crystal & system & method & remark & result \\
\hline
Al(C₂H₅)Cl₂(ads) → Al(C₂H₅)Cl(ads) + Cl(ads) on NiAl(110) with mixed Al/Ni termination & - & rev-vdW-DF2 & this method puts whole depositions too far uphill & reaction energy for separately adsorbed reactants and products 0.30 eV \\
HexSH adsorbed on bare Co(0001) & coverage 0.68 per nm², reacted: split into C6H13S (on Co) and H (on Co), 1 S-H bond opened & rev-vdW-DF2 & the same calculation in r2SCAN+rVV10 missed its lab check; other products may be lower & reaction energy for chemisorption from the gas, with reaction at the surface (negative = exothermic) -2.57 eV \\